Simulation summary

We ran HSE on the O–O complex (O(i)–O(i)) in beta-trisilicon tetranitride (spin state with total moment 1 μB for defect charge -1 and 0 μB for defect charge -2) (remark: from an extrapolated curve; such barriers missed their lab check, and real ones can be far lower) and found that its classical capture barrier from the configuration-coordinate curves (hole capture at charge -2) is 0.27 eV. When an O atom (bonded to 2 In, 1 Ga and 1 Zn; 3.21 Å from the defect) at an O vacancy (charge +2; the missing O was bonded to 2 In and 1 Zn; nearest metals Zn at 1.7 Å, In at 2.5 Å, In at 2.6 Å, In at 3.4 Å and In at 3.5 Å) in a-InGaZnO (In:Ga:Zn = 10:1:1) is calculated with LAK on r²SCAN geometries (remark: such values missed their lab check; a learned potential made the glass), the quadrupole coupling C_Q of ¹⁷O is -3.14 MHz. When the P–La complex (PSi–LaZr) in zircon-type ZrSiO4 (most favourable atomic arrangement for each defect charge) is calculated with HSE (remark: not checked against measurements), the change in formation energy at a hydrostatic volume change of -1.5% (charge 0) is 333 meV, the change in formation energy at a hydrostatic volume change of +1.5% (charge 0) is -327 meV, the change in formation energy at -2% biaxial strain in the (001) plane (charge 0) is 705 meV, the change in formation energy at +2% biaxial strain in the (001) plane (charge 0) is -645 meV, the change in formation energy at -1% strain under uniaxial stress along [100] in the most favourable orientation (charge 0) is 163 meV and the change in formation energy at +1% strain under uniaxial stress along [100] in the most favourable orientation (charge 0) is -163 meV. We ran a mean-field microkinetic model on rev-vdW-DF2 (worse than guessing on published processes) on thermal ALD of Ti5Si3 on Si/Ti-terminated Ti5Si3(0001) from Ti(CH3)Cl3, then SiHCl3, then H2 (doses: 10 Pa for 2 s then 100 Pa for 10 s then 100 Pa for 10 s, with 5 s purges) (remark: this model missed its lab check; growth from the precursor alone may be false; the model has no sink for the precursor's carbon, so any that stays limits growth; some by-products' volatility is assumed; saturation is unsure, as dense layers rebuild the surface; no growth of Ti5Si3, with solid TiC favoured; that may be false, as this functional puts deposition too far uphill) and found that its net Si growth per cycle (100 °C) is 0.00 atoms/nm², its net Ti growth per cycle (100 °C) is 0.00 atoms/nm², its net Si growth per cycle (200 °C) is 0.00 atoms/nm², its net Ti growth per cycle (200 °C) is 0.00 atoms/nm², its net Si growth per cycle (300 °C) is -0.086 atoms/nm² and its net Ti growth per cycle (300 °C) is -0.14 atoms/nm². When an O atom (bonded to 1 Ga and 3 Zn; 3.22 Å from the defect) at interstitial H (charge -1; as a hydroxyl; nearest metals Ga at 2.5 Å, Zn at 2.5 Å, Zn at 2.6 Å, Ga at 2.7 Å and In at 2.9 Å) in a-InGaZnO (In:Ga:Zn = 1:3:2) is calculated with r²SCAN (remark: such values missed their lab check; a learned potential made the glass; metals trap two of the electrons, and in HSE06 such forms are almost never as stable as charge +1; includes a lasting rearrangement of the glass), the quadrupole coupling C_Q of ¹⁷O is -2.67 MHz and the field-gradient asymmetry η is 0.89. When the corner-site Si(OH)-Si bond of a Si10 cluster model of H-terminated Si(111), oxidized in water by a H2O2 + NH3 mixture (3 extra explicit H2O, preassociated etchant at 1 mol/L, multistep oxidation) is calculated with r²SCAN-D4/SMD//B3LYP-D4 (remark: this method missed its lab check; no saddle was found, so a constrained structure stands in for it), the Gibbs energy of the third transition state relative to the separated reactants (Si-O forms, O-O breaks and H transfer, 25 °C) is 67.8 kJ/mol. When a Ga atom (bonded to 4 O; 3.44 Å from the defect) at an O vacancy (charge 0; the missing O was bonded to 2 Ga and 1 Zn; nearest metals Zn at 1.5 Å, Ga at 1.9 Å, Ga at 2.4 Å, Zn at 3.2 Å and Zn at 3.4 Å) in a-GaZnO (Ga:Zn = 1:2) is calculated with r²SCAN (remark: not checked against measurements; a learned potential made the glass; with the core hole its sign may differ), the initial-state Ga 1s binding-energy shift (relative to its element's mean in the defect-free film) is 0.24 eV and the initial-state Ga 1s binding-energy shift (relative to the same atom without the defect) is -0.10 eV. When the W–Si complex (WHf–SiHf) in monoclinic hafnium(IV) oxide in No. 14 (charge +1, spin 1/2, about C1 symmetry, nucleus: Hf with 7 O at 2.07 to 2.24 Å, 3.47 Å from the atom with the most spin) is calculated with DD-PBE0 on HSE06 geometries (remark: hardly checked against measurements for such a metal; the isotropic part lacks core polarization), the isotropic ¹⁷⁷Hf hyperfine coupling a is 9.78 MHz and the axial ¹⁷⁷Hf hyperfine coupling b (A∥ = a + 2b) is 0.58 MHz. When the gas-phase protolysis TiBr3Cl + HCl → TiBr2Cl2 + HBr is calculated with r²SCAN-D4//ωB97X-D3(BJ) (remark: the same calculation in ωB97M-V missed its lab check on activation energies), the activation enthalpy at 298 K (from separated reactants, singlet path) is 39.5 kJ/mol. When the reaction Ir(EtCp)(cod)* → Ir(cod)* + (EtCp)* on Ir(100) (cod: 1,5-cyclooctadiene) is calculated with RPBE//rev-vdW-DF2 (remark: DFT didn't follow the whole path; the reactant is unbound in this method, so this means little), the activation barrier from the adsorbed reactant is 0.26 eV. We ran r²SCAN+rVV10 on a 2-atom Fe cluster on bare ZrN(100) (lowest form found, unreacted with the surface) (remark: this method missed its lab check) and found that its binding energy per atom against isolated adatoms (positive if bound) is 0.06 eV, its energy to detach one atom as an isolated adatom is 0.13 eV, its energy per atom relative to the bulk metal is 1.70 eV and its binding energy per atom against free atoms (positive if bound) is 3.19 eV. We ran HSE06+D3(BJ) on interstitial hydrogen close to the interface of a-HfO2 on 1L WS2 (depth 0.4 Å in 1L-WS2 (from interface 1), 1 O neighbours at q = +1, 1 Hf neighbours at q = -1) (remark: one site in one model; a metastable level; its depth differs with its charge; this method missed its lab check; includes rebonding) and found that its vertical level above valence band of monolayer WS2 (charge 0 to -1) is 1.99 eV, its relaxation energy after the vertical transition (charge 0 to -1) is 1.35 eV and its mass-weighted displacement ΔQ between the charge states (0/-1) is 9.4 amu^½ Å. We ran r²SCAN on a Zn atom (bonded to 4 O; 2.38 Å from the defect) at two interstitial H from a split H2 (charge 0; as one H on metal and a hydroxyl; the metals nearest to either H are In at 1.9 Å, Zn at 2.4 Å, Zn at 2.4 Å, Zn at 2.5 Å and Zn at 2.5 Å) in a-InGaZnO (In:Ga:Zn = 2:1:2) (remark: not checked against measurements; a learned potential made the glass; with the core hole its sign may differ) and found that its initial-state Zn 1s binding-energy shift (relative to its element's mean in the defect-free film) is 0.38 eV and its initial-state Zn 1s binding-energy shift (relative to the same atom without the defect) is 0.25 eV. When the reaction Al-O-H* + SiMe3(NMe2) → Al-O-SiMe3* + HNMe2 (next cycle's ligand exchange; following O-H* + AlMe3 → O-AlMe2* + CH4 and then O-AlMe2* + H2O → O-AlMe(OH)* + CH4 and then O-AlMe(OH)* + H2O → O-Al(OH)2* + CH4; the grafted Al is bonded to one O and one OH of the surface) on α-cristobalite SiO2(101) surface with 4.9 single silanol groups/nm² (periodic cell with a 1.63 nm² cross section) is calculated with r²SCAN+rVV10 (remark: the starting surface has a lower form), the change in the cell's outward dipole (after the step, with any gaseous product gone, from the surface before the step) is -0.26 e Å. When the vacancy–Ga complex (VGe–GaSi) in zinc blende Si0.5Ge0.5 (ordered compound, not a random alloy, M_tot(q = 0) = 1 μB, M_tot(q = -1) = 2 μB) is calculated with HISS + one-dimensional multiphonon theory with HSE06 coupling (remark: the same atoms are lower as another defect; the spin is unsure; the carrier changes its orbital on the way; from an extrapolated curve; other routes probably dominate; such values missed their lab check badly, and real capture can be far faster), the direct multiphonon capture cross-section at 300 K (electron capture at charge 0) is 1.9e-21 cm² and the direct multiphonon capture cross-section at 300 K (hole capture at charge -1) is 3.9e-17 cm². When the recoil ejection of H from the surface of H-terminated Si(110) (one H per surface Si atom) (highest-lying H (1 H-Si bond to the surface) kicked 25° from the outward normal at a random open azimuth, 1.25 nm² in-plane cell, 0 K) is calculated with RPBE on r²SCAN geometries (remark: the same calculation in r2SCAN missed its lab check on differences between elements' cohesive energies), the frozen-atom removal energy (to take neutral H far away with every atom frozen) is 3.33 eV. When O interstitial (O_i) near the interface, m-HfO2(001) on a-SiO2 (0.3 Å into the monoclinic HfO2 from interface 2, bonded to 2 O at charge +2, bonded to 2 Hf + 1 Si at charge -2) is calculated with HSE (remark: one site in one model; this method missed its lab check), the effective correlation energy U (charge -1) is -0.60 eV. When monoclinic HfO2, space group P21/c, with Y on 9.38% and V on 9.38% of cation sites (unstressed, disorder represented by a single Hf26Y3V3O64 quasirandom cell) is calculated with r²SCAN+rVV10, the effective coordination number of Y is 6.5, the mean bond length of Y is 2.240 Å, the effective coordination number of Hf is 6.5, the mean bond length of Hf is 2.118 Å, the effective coordination number of V is 4.5 and the mean bond length of V is 1.824 Å. When thermal ALD of NiSi on Ni/Si-terminated NiSi(010) (axes b < a < c) from Ni(dmap)2, then Si3H8 (doses: 10 Pa for 2 s then 100 Pa for 10 s, with 5 s purges, dmap: 1-dimethylamino-2-propoxide) is calculated with a mean-field microkinetic model on r²SCAN+rVV10//rev-vdW-DF2 (worse than guessing on published processes) (remark: this model missed its lab check; growth from the precursor alone may be false; the precursor already loosens a ligand as it lands; the model has no sink for the precursor's carbon, so any that stays limits growth; saturation is unsure, as dense layers rebuild the surface; unlimited, CVD-like growth from an endless supply of gas, off the film's composition, with solid C favoured; the amount may depend on the film's assumed reach), the net Ni growth per cycle (200 °C) is 42 atoms/nm², the net Si growth per cycle (200 °C) is 85 atoms/nm², the net Ni growth per cycle (300 °C) is 56 atoms/nm², the net Si growth per cycle (300 °C) is 110 atoms/nm², the net Ni growth per cycle (400 °C) is 78 atoms/nm² and the net Si growth per cycle (400 °C) is 160 atoms/nm². We ran LC-ωPBE-D3(BJ)/SMD//B3LYP-D4 on the aqueous cleavage of the B-O bond of B(OH)2-OSi(OH)3 (a cluster model of borosilicate glass) by OH⁻ (4 further explicit waters, etchant at 1 mol/L, associative path) (remark: this method missed its lab check; the change with temperature is unreliable) and found that its log10 of the Eyring rate per bond in s⁻¹ (80 °C, 1 mol/L of etchant) is 6.3. When a Ga atom (bonded to 1 H at 1.82 Å and 4 N at 1.98 to 2.06 Å; bonded to the added H; 3.4 Å into the GaN from the interface at the Ga face (0001) of GaN) at interstitial H (charge -1; 2.7 Å into the GaN from the interface at the Ga face (0001) of GaN) in a stack of Al2O3-on-GaN heterostructure with (0001) substrate orientation is calculated with PBEsol ΔSCF on HSE06 geometries (remark: atoms' shifts narrowly missed their lab check; one small model of the interface; the glass has partly ordered), the core-level Ga 2p binding-energy shift (relative to the mean line inside the GaN without the defect) is -0.57 eV, the initial-state part of the Ga 2p shift (relative to the mean line inside the GaN without the defect) is -0.55 eV and the final-state (screening) part of the Ga 2p shift (relative to the mean line inside the GaN without the defect) is -0.02 eV. When the exchange reaction Ta(CH3O)2(CH3)3(g) + Al(CH3)3(g) → Ta(CH3O)(CH3)4(g) + Al(CH3O)(CH3)2(g) is calculated with ωB97X-D3(BJ), the activation entropy at 298 K and 1 bar (from separated reactants, singlet path) is -184.4 J/(mol K) and the zero-point contribution to the activation enthalpy (from separated reactants, singlet path) is 6.5 kJ/mol. We ran rev-vdW-DF2 on the Ni(CH2CHCH2)2 adsorbate on the NiAl(110) slab with mixed Al–Ni termination and a pre-existing H adlayer of 10.7 atoms/nm² (simulation cell of 0.94 nm² in the surface plane) (remark: the layer rearranges into a higher form than its reference, and a lower one may exist) and found that its net Bader charge on the adsorbate is -1.28 e, its work function change on adsorption is -0.39 eV and its highest harmonic wavenumber of the adsorbate is 3137 cm-1. We ran r²SCAN on an O atom (bonded to 2 In, 1 Ga and 1 Zn; 3.91 Å from the defect) at interstitial H (charge -1; as H on metal; nearest metals In at 1.8 Å, In at 2.3 Å, In at 2.7 Å, In at 3.0 Å and Ga at 3.2 Å) in a-InGaZnO (In:Ga:Zn = 3:1:1) (remark: not checked against measurements; a learned potential made the glass; usually not the lowest form at this charge; without the cell's charged background, about 0.2 eV higher per unit of positive charge; with the core hole its sign may differ) and found that its initial-state O 1s binding-energy shift (relative to its element's mean in the defect-free film) is -0.09 eV and its initial-state O 1s binding-energy shift (relative to the same atom without the defect) is -0.01 eV. We ran RPBE on the H–vacancy complex (H(i)–Va(S)) in 2H-tungsten(IV) sulfide (2H polytype, at the measured lattice, charge -1, C3v symmetry, local vibrational mode: the 2nd highest of 2, 2-fold degenerate) (remark: the ground state's spin is unsure) and found that its harmonic wavenumber is 534 cm-1. When wurtzite AlN with Ga on 12.5% of the cation sites and Gd on 12.5% of the cation sites (stress-free, one quasi-random Al36Ga6Gd6N48 cell, uniform polarization reversal through the layered hexagonal structure) is calculated with HSE06 on r²SCAN+rVV10 geometries (remark: 4f levels left out), the calculated band gap (at the transition state) is 3.37 eV. We ran harmonic transition-state theory on RPBE//rev-vdW-DF2 on the reaction RhCp(CO)2* + O* → Rh(CO)2* + cyclo[CH(O)CHCHCHCH]* on Rh(211) (remark: the barrier may be far too high, as the path may not begin at the reactant's lowest pose) and found that its log10 of the backward rate constant in s⁻¹ (300 °C, per site at unit coverages) is 2.8. When CF2 adsorbed on fluorinated wurtzite ZnO(0001), with 5.6 bridging F per nm² (coverage 0.92 per nm², intact) is calculated with rev-vdW-DF2//r²SCAN+rVV10 (remark: not checked against measurements; the slab has an unscreened polarization field; a bond of the surface opens), the adsorption energy (negative if bound) is -1.82 eV. We ran one-shot HSE06 on r²SCAN+rVV10 orbitals and geometries on a freestanding Hf0.5Zr0.5O2 membrane with (111) faces and 6 cation layers, derived from the polar oIII polymorph (Pca2_1) (polar axis ∥ c, Hf–Zr alternating planes, 1×2 cell, 2(OH⁻ on +P face + H⁺ on −P face), 2 Y on Hf and 1 V_O per 91 Å² cell, dopants at the −P surface, in its outermost cation layer) (remark: the same calculation in r2SCAN+rVV10 missed its lab check; includes a lasting rearrangement of the host) and found that its segregation energy from the film's middle (negative if favorable) is -1.302 eV per Y. We ran ωB97M-V/SMD//B3LYP-D4 with 12 explicit outer waters on [Mg(C3H2O4)(OH)(H2O)3]- (solvent: water) (octahedral, singlet, ligand bound by 2 carboxyl O; ligand, in any protonation state: malonate) and found that its total intrinsic atomic orbital charge on the outer waters is -0.35 e. When ZrO2:Mg (Pca2₁, 6.25% cation-site substitution, 3.12% of O sites vacant for charge balance) (εxx = εyy = +2% referred to the polar phase's (111) plane, this phase's own lowest-energy orientation, one SQS realization, Zr30Mg2O62) is calculated with r²SCAN+rVV10 (remark: the best-oriented polar phase is strongly distorted), the volume per cation site is 34.28 Å³ and the mean in-plane stress (positive if tensile) is 3.3 GPa. When a shorted capacitor of wurtzite AlN (0001) between Ti-ended TiN(111) electrodes (8 cation planes thick, rock-salt TiN strained to fit the film, abrupt single-domain model, with 1/3 N added for each outermost cation at its top interface) is calculated with LDA on r²SCAN+rVV10 geometries (remark: not checked against measurements; such voltages were far off in lab checks, mostly with the wrong sign), the built-in voltage (top electron barrier minus bottom, at zero displacement field) is 0.62 V.